We ran evGW@r2SCAN on MgZn3Se2Te2 (space group P3m1, No. 156) (-2.4% biaxial strain in the (0001) plane) and found that its calculated minimum direct band gap is 2.246 eV.
When Ti4V2CN (space group P-3m1) is calculated with PBEsol+DMFT, the largest persistent d-electron local moment in the paramagnet is 0.900 μ_B, the highest instantaneous on-site magnetic moment of the d electrons is 2.228 μ_B and the QP mass enhancement is 1.546.